Calculated properties

At the B3LYP level, neutral tin on the lead site (Sn_Pb) (site 4 of 4) in triclinic Pb8Sn2S5Se5 (P-1, #2) (supercell size: 40 atoms) shows a calculated largest energy gap near the Fermi level of 0.693 eV and a calculated HOMO-LUMO gap of 0.693 eV.
According to r2SCAN, tetragonal Zr2RuGe2 (P4/mbm, #127) has a formation enthalpy of -0.82 eV atom⁻¹.
At the HISS level, a neutral Te vacancy (2-fold site) in As2Te5 (C2/m) (35-atom cell) shows a near-Fermi-level density of states (DOS, window half-width ≈ 0.4 eV) of 0.190 states/eV per atom.
According to HSE06, a magnesium-on-silver substitution (Mg_Ag) in monoclinic AgGeTaO5 (C2/c, #15) (1/4 substitution) (remark: doubtful: it includes the strain energy of another functional's geometry) has an energy of substitution of -2.15 eV.
At the HSEsol level, trigonal Ga4NP2Sb (P3m1, #156) shows a near-Fermi-level density of states (DOS, window half-width ≈ 0.4 eV) of 0.077 states/eV per atom.
According to PBEsol+DMFT, orthorhombic Fe2CoNiGe8 (Immm, #71) has a highest long-lived on-site d-electron moment in the paramagnetic (PM) phase of 0.511 μ_B, a highest instantaneous on-site magnetic moment of the d electrons of 1.706 μ_B and a quasiparticle mass enhancement 1/Z of 1.665.
At the r2SCAN level, trigonal HgZn2S2Se (P3m1, #156) shows a lattice parameter a of 3.972 Å and a c lattice constant of 19.89 Å.
According to AM05, Te substituting for W in Ba3W2O9 (R-3c) (1 in 4) (remark: doubtful: it includes the strain energy of another functional's geometry) has an energy of substitution of 4.60 eV.
At the HSE06 level, Si substituting for N (site 1 of 5) in Ga2Al2BN5 (Imm2) (20% Si) shows a calculated HOMO-LUMO gap of 0.000 eV.
According to PBEsol, monoclinic PbZrO3(001) (P21/c, #14) (11.3 Å slab) has a surface energy γ of 0.58 J/m².
At the PBEsol level, a 2D form of Zr2VTe6 shows a near-Fermi-level density of states (DOS, window half-width ≈ 0.4 eV) of 0.567 states/eV per atom, a spin polarization near EF of 34.88 % and a highest spin magnetic moment among all atomic sites of 1.310 μ_B.
At the BEEF-vdW level, rhombohedral Cd3Hg2SeTe4 (R3m, #160) (remark: doubtful: it includes the strain energy of another functional's geometry) shows a formation enthalpy of -0.28 eV atom⁻¹.
According to rev-vdW-DF2, a 2D form of rhombohedral Sn3PtS8 (R-3m, #166) (2 ML) has a VBM depth below vacuum of 6.60 eV.
According to r2SCAN, monoclinic Mg2Ru2P (C2/m, #12) has a near-Fermi-level density of states (DOS, window half-width ≈ 0.4 eV) of 0.337 states/eV per atom.
At the PBEsol level, monoclinic Ba4GeTeIBr (P2/m, #10) shows a calculated band gap of 0.00 eV.
According to r2SCAN, orthorhombic V3Fe4Ga (Pmmm, #47) (remark: doubtful) has a net magnetization of 0.55 μB/atom.